At the EAM (force field) level, AgAuTa3 (No. 107) (remark: doubtful: it relaxed to a cell whose proportions differ from the given one's by over 8%) shows a bulk modulus B0 of 147 GPa.
According to PET-OMat-S (machine-learned potential), Ni7Ti5 (No. 164) has a bulk modulus B0 of 165 GPa.
At the r2SCAN level, Cs2LiNaSeTe (No. 24) shows a bulk modulus B0 of 18 GPa.
At the PET-OMAD-S (machine-learned potential) level, Bi4Cd3K4Sr (No. 121) shows a bulk modulus B0 of 17 GPa.
At the SevenNet-l3i5 (machine-learned potential) level, CaK2S4Sn2 (No. 12) shows a bulk modulus B0 of 18 GPa.
At the Hartree-Fock level, Y3MoO6 (R-3) shows a bulk modulus B0 of 163 GPa.
At the PBEsol level, Al4BaS4Se4Sr (No. 21) shows a bulk modulus B0 of 36 GPa.
According to PBEsol, YCoAl5 (P4/mmm) has a bulk modulus B0 of 99 GPa.
According to PBEsol, HfNb2Pd15Si3 (No. 65) has a bulk modulus B0 of 203 GPa.
According to r2SCAN, Ag3Pd2Sn (No. 5) has a bulk modulus B0 of 121 GPa.
At the HISS level, Hf3ZrN (Pm-3m) shows a bulk modulus B0 of 152 GPa.
At the HSE06 level, Cu3InO2 (No. 72) shows a bulk modulus B0 of 85 GPa.
At the PET-OMat-S (machine-learned potential) level, Ti3FeN (Cmcm) shows a bulk modulus B0 of 183 GPa.
At the PBEsol level, Ag3Cu2 (P4/mmm) shows a bulk modulus B0 of 134 GPa.
According to r2SCAN, BNi2Pd (No. 63) has a bulk modulus B0 of 226 GPa.
At the MACE-MPA-0 (machine-learned potential) level, As2In5P2Sb (No. 8) shows a bulk modulus B0 of 54 GPa.